First-principles data

- orthorhombic C2Br3N (space group Cmc2_1), at 3 GPa: HISS calculated band gap 4.42 eV
- Li2SrCrO4 (space group I-42m): LC-ωPBE calculated band gap 9.44 eV
- hexagonal niobium carbide (space group P-6m2), +1.6% uniaxial strain along [0001]: SCAN calculated band gap 0.00 eV [experiment: unstrained NbC (NaCl type, Fm-3m): band gap = 0 eV (a metal, no gap)]
- orthorhombic ZrAu3 (space group Pmmn), +3% biaxial strain in the (010) plane, other dimensions held: HSE calculated band gap 0.00 eV
- CsSrH3 (space group Pm-3m), +2% uniaxial strain along [001]: HSE06@PBE calculated band gap 3.79 eV
- tetragonal LiLuCl4 (space group I4_1/a): SCAN calculated band gap 5.21 eV
- orthorhombic Ba4MgZn3Ge4 (space group Imm2): HSE calculated band gap 0.00 eV
- LaCuGe (space group P-6m2): HSE calculated band gap 0.00 eV